orthorhombic MoN (molybdenum mononitride) (Pnma, no. 62), Li solute, chemical potentials bounded by the elemental phases or spontaneous vacancy formation, competing compounds not considered by RPBE on r2SCAN geometries (remark: the same calculation in r2SCAN missed its lab check; the perfect host can distort, which makes this less sure; this route is in doubt) → equilibrium activation energy of diffusion by Mo vacancies, from its most stable site (Mo-rich) 2.98 eV, equilibrium activation energy of diffusion by Mo vacancies, from its most stable site (N-rich) 2.54 eV
bare (100) face of Si with tilted dimers in p(2×2) periodicity, one impact of a neutral 25 eV H atom, incidence along the surface normal, lateral distance 1.79 Å to an Si atom at the top and 0.84 Å to an Si atom 1.4 Å below the top, slab temperature 0 K by r2SCAN molecular dynamics (remark: not checked against measurements; the pseudopotentials make the closest collision's repulsion too low; a longer run might end differently; one trajectory, not a mean) → number of the slab's bonds left broken (between the atoms that remain, after relaxing) 0.00
amorphous indium-gallium oxide (3:1 In:Ga), In atom (bonded to 6 O at 2.14 to 2.30 Å), quenched structure 5, no defects by DFT (r2SCAN) (remark: such values missed their lab check, which had only other elements; a learned potential made the glass; the sign means little, as η is near 1) → quadrupole coupling C_Q of ¹¹⁵In 179 MHz, field-gradient asymmetry η 0.97
α-cristobalite SiO2(101) surface with a single-silanol density of 4.9 nm⁻², reaction O-Mn(C5H5)* + HCOOH → O-Mn(O2CH)* + CpH (co-reactant's ligand exchange; following O-H* + MnCp2 → O-Mn(C5H5)* + CpH; the grafted Mn is bonded to one O and one OH of the surface), 1.63 nm² surface cell by ωB97M-V//r2SCAN+rVV10 (remark: r2SCAN+rVV10 missed its lab check on barriers; the reference surface isn't in its lowest form; the reference surface relaxed to a lower form; the surface rearranged as it relaxed) → activation barrier (from the adsorbed state) 0.62 eV, transition-state energy (relative to the separated reactants) -0.35 eV, reverse barrier (from the adsorbed products) 0.84 eV, overall barrier (largest rise from any state to a later one, desorption included) 0.70 eV